Simulation summary

LDA predicts that an ordered InP0.5As0.5(11-20) slab in R3m (d_slab = 6.4 Å) has an electron affinity of 4.63 eV.